DFT results

HBr adsorbed on hydroxylated α-Al2O3(0001), with 15.3 bridging OH per nm², coverage 0.73 per nm², intact; HSE06-D3//r²SCAN+rVV10 (remark: not checked against measurements; at best metastable, as a reacted form is lower in r2SCAN+rVV10); adsorbate binding energy Eb (more negative = stronger binding) -0.42 eV
InCp adsorbed on α-cristobalite SiO2(101) with 4.9 single silanols per nm², coverage 0.61 per nm², intact; RPBE-D3//r²SCAN+rVV10 (remark: the same calculation in r2SCAN+rVV10 missed its lab check); adsorbate binding energy Eb (more negative = stronger binding) -0.55 eV
Si(nPr)(OMe)3 adsorbed on β-Si3N4(0001) with 6.0 NH2 and 6.0 NH per nm², non-dissociative adsorption, θ = 0.67 nm⁻²; ωB97M-V//r²SCAN+rVV10 (remark: not checked against measurements); adsorbate binding energy Eb (more negative = stronger binding) -0.81 eV
Si2Cl6 adsorbate on the Si termination of TiSi(210) (axis convention b < c < a); RPBE//rev-vdW-DF2 (remark: the same calculation in rev-vdW-DF2 missed its lab check); adsorption energy ΔE_ads (exothermic negative) 0.55 eV; E_form (ref. HCl(g), SiH4(g), H2(g)) -3.46 eV